Computed values

formula & system & theory & remark & result \\
\hline
reaction MoH2Cp2* + H* → MoH2(Cp)* + CpH* on Mo(111) & - & r2SCAN+rVV10//rev-vdW-DF2 & the same calculation in rev-vdW-DF2 missed its lab check; an adsorbate's ring lies on the surface, and has nearly left its metal; the saddle is only one stage's, and another may be higher; the barrier may be far too high, as the path may not begin at the reactant's lowest pose; DFT didn't follow the whole path & energy barrier measured from the isolated adsorbed reactants 1.98 eV \\
C₂H₅ + O → C₂H₄ + OH reaction with all species adsorbed on Rh(100) & - & optB88-vdW//rev-vdW-DF2 & the same calculation in rev-vdW-DF2 missed its lab check; a lower path, on which other bonds change too, may exist & energy barrier measured from the isolated adsorbed reactants 0.76 eV \\
reaction Ir(MeCp)(cod)* + O* → Ir(cod)* + cyclo[C(CH3)(O)CHCHCHCH]* on Ir(111) precovered with 7.4 O per nm² & 1.61 nm² cell, cod: 1,5-cyclooctadiene & optB88-vdW//rev-vdW-DF2 & the same calculation in rev-vdW-DF2 missed its lab check on clean surfaces' barriers; includes a transfer of charge that depends on the cell, and is probably overstated; the barrier may be too high, as the path starts above the reactants' lowest state; the path may rise further; only an estimate, as no saddle converged & energy barrier measured from the isolated adsorbed reactants 2.72 eV \\
step N₂H₄* + O* → NH₂NH* + OH* on Ru(0001) with a preadsorbed O coverage of 5.9 nm⁻² & 1.02 nm² of surface per periodic cell & optB88-vdW//rev-vdW-DF2 & the same calculation in rev-vdW-DF2 missed its lab check on clean surfaces' barriers & energy barrier measured from the isolated adsorbed reactants 0.41 eV \\
reaction Hf(MeCp)(NH2)* + H* → Hf(NH2)* + MeCpH* on Hf/N-terminated HfN(100) & MeCpH: 1-methylcyclopentadiene & rev-vdW-DF2 & this method missed its lab check; only an estimate, as no saddle converged & energy barrier measured from the isolated adsorbed reactants 3.29 eV \\
reaction ZrCp2Cl2* + Al(C2H5)3* → Al(C2H5)3Cl* + ZrCp2Cl* on Al-terminated D023-ZrAl3(110) & - & RPBE//rev-vdW-DF2 & - & energy barrier measured from the isolated adsorbed reactants 0.70 eV \\
the reaction AlH(CH3)2I* + Cu* → Al(CH3)2I* + CuH* on Al/Cu-terminated θ-CuAl2(101) & - & optB88-vdW//rev-vdW-DF2 & the same calculation in rev-vdW-DF2 missed its lab check; a bond is so stretched that an adsorbate may be little more than its pieces; further bonds break past the saddle & energy barrier measured from the isolated adsorbed reactants 0.45 eV \\
step in which adsorbed AlH(CH₃)₂Cl and adsorbed RuCl(CO)₃ react to give adsorbed Al(CH₃)₂Cl and adsorbed RuHCl(CO)₃ on Al/Ru-terminated RuAl(110) & - & optB88-vdW//rev-vdW-DF2 & the same calculation in rev-vdW-DF2 missed its lab check; the path's real top is probably higher; only an estimate, as no saddle converged & energy barrier measured from the isolated adsorbed reactants 1.47 eV \\
TaCl₅* + Si* → TaCl₄* + SiCl* step on Si-terminated TaSi₂(101̄2) bearing a Si precoverage of 11.8 atoms per nm² & 1.53 nm² of surface per periodic cell & rev-vdW-DF2 & this method missed its lab check on clean surfaces' barriers; a ligand has nearly left the adsorbed molecule; the surface itself rearranges & energy barrier measured from the isolated adsorbed reactants 0.67 eV \\
surface reaction MoO₂Cl₂(ads) + SiCl₃(ads) → MoO₂Cl(ads) + SiCl₄(ads) on Si-terminated Mo₅Si₃(110) & - & r2SCAN+rVV10//rev-vdW-DF2 & the same calculation in rev-vdW-DF2 missed its lab check & energy barrier measured from the isolated adsorbed reactants 1.10 eV \\
the reaction MoO2Br2* + Si* → MoO2Br* + SiBr* on Si-terminated Mo3Si(110) precovered with 8.9 Si per nm² & 1.35 nm² cell & r2SCAN+rVV10//rev-vdW-DF2 & the same calculation in rev-vdW-DF2 missed its lab check on clean surfaces' barriers; the surface itself rearranges; only an estimate, as no saddle converged & energy barrier measured from the isolated adsorbed reactants 0.39 eV; ΔE_TS relative to the clean surface (gas-phase reference for both) 0.23 eV \\
the reaction H2* + Cl* → HCl* + H* on Al/Co-terminated CoAl(110) precovered with 7.7 Cl per nm² & 0.91 nm² cell & optB88-vdW//rev-vdW-DF2 & the same calculation in rev-vdW-DF2 missed its lab check on clean surfaces' barriers; it may split as it lands; DFT didn't follow the whole path & energy barrier measured from the isolated adsorbed reactants 0.89 eV \\
the reaction HfF4* + SiI3* → HfF3* + SiFI3* on Si-terminated HfSi(210) (axes b < c < a) & - & RPBE//rev-vdW-DF2 & an adsorbate has partly split; close to its periodic image, so may depend on the cell's size; a much lower path may exist; only an estimate, as no saddle converged; further bonds break past the saddle & energy barrier measured from the isolated adsorbed reactants 2.40 eV \\
surface step H₂* + Cl* → HCl* + H* on the mixed Ni/Si-terminated NiSi(111) surface carrying 6.9 preadsorbed Cl per nm² & 1.16 nm² of surface per periodic cell & optB88-vdW//rev-vdW-DF2 & the same calculation in rev-vdW-DF2 missed its lab check on clean surfaces' barriers; the layer rearranges into a higher form than its reference, and a lower one may exist & energy barrier measured from the isolated adsorbed reactants 1.01 eV; reverse activation barrier from the separately adsorbed products 0.43 eV \\
reaction Ti(CH3CH(CH3)O)* + H* → Ti* + CH3CH(CH3)OH* on Si/Ti-terminated C54-TiSi2(131) (axes a < b < c) & - & rev-vdW-DF2 & this method missed its lab check; the saddle is only one stage's, and another may be higher; DFT didn't follow the whole path & energy barrier measured from the isolated adsorbed reactants 2.34 eV \\
the reaction ZrCpCl3* + SiH3* → ZrCpCl2* + SiH3Cl* on Si-terminated ZrSi2(021) (axes c < a < b) & - & rev-vdW-DF2 & this method missed its lab check & energy barrier measured from the isolated adsorbed reactants 1.08 eV \\
reaction ScCl3* + Si* → ScCl2* + SiCl* on Sc/Si-terminated ScSi(010) (axes c < a < b) & - & optB88-vdW//rev-vdW-DF2 & the same calculation in rev-vdW-DF2 missed its lab check; close to its periodic image, so may depend on the cell's size & energy barrier measured from the isolated adsorbed reactants 2.59 eV \\
reaction NiCl₂* + H* → NiCl* + HCl* on Al-terminated Ni₂Al₃(101̄1) & - & optB88-vdW//rev-vdW-DF2 & the same calculation in rev-vdW-DF2 missed its lab check; the saddle is only one stage's, and another may be higher; DFT didn't follow the whole path & energy barrier measured from the isolated adsorbed reactants 2.17 eV \\
the reaction AlH(CH3)2Cl* + Cu* → Al(CH3)2Cl* + CuH* on Al/Cu-terminated η2-CuAl(001) (axes b < c < a) & - & r2SCAN+rVV10//rev-vdW-DF2 & the same calculation in rev-vdW-DF2 missed its lab check; the saddle is only one stage's, and another may be higher; DFT didn't follow the whole path & energy barrier measured from the isolated adsorbed reactants 0.23 eV \\
the reaction SiH4* + F* → SiH3* + HF* on Si-terminated MnP-type RhSi(011) (axes b < a < c) precovered with 10.1 F per nm² & 1.58 nm² cell & optB88-vdW//rev-vdW-DF2 & the same calculation in rev-vdW-DF2 missed its lab check on clean surfaces' barriers; the surface itself rearranges; the layer rearranges into a lower form than its reference; an adsorbed state may be short-lived; it may split as it lands; the layer has a lower arrangement that the search missed; the barrier may be too high, as the path starts above the reactants' lowest state; may include a further rebuilding of the surface & energy barrier measured from the isolated adsorbed reactants 2.55 eV \\
surface reaction WO₂Cl₂(ads) + AlH₂(ads) → AlH₂Cl(ads) + WO₂Cl(ads) on W(110) & - & rev-vdW-DF2 & this method missed its lab check; a pose with a barely broken bond is lower; an earlier saddle may be higher & energy barrier measured from the isolated adsorbed reactants 0.11 eV \\